Calculated properties

crystal & symmetry & system & functional & n-type Seebeck coefficient S (n = 10²⁰ cm⁻³, T = 300 K, scattering rate ∝ DOS) [uV/K] & Seebeck coefficient α at room temperature for 10²⁰ cm⁻³ hole doping with relaxation time τ ∝ 1/DOS [uV/K] \\
\hline
CoGa$_{3}$ & #136 & temperature: 300, doping: 20 & scattering in proportion to the density of states in r²SCAN with spin-orbit coupling & -19 & -20 \\
half-Heusler PdSnTi & - & temperature: 300, doping: 20 & scattering in proportion to the density of states in r²SCAN with spin-orbit coupling & -165 & 197 \\